DFT results

Formula	Functional	Remark	Result
fcc Cu (111) on orthorhombic SrN<sub>6</sub> (113)	r2SCAN+rVV10 with HSE06 band edges	this method failed a lab check: a barrier's change between two metals on one substrate	electron barrier 2.02 eV; hole barrier 2.89 eV
body-centered cubic Na (110)/anti-ThCr2Si2-type Gd<sub>2</sub>BiO<sub>2</sub> (001) interface, lattice match 2	r2SCAN+rVV10	-	work of separation 1.45 J/m²; shortest distance across 3.03 Å; contact potential -1.97 eV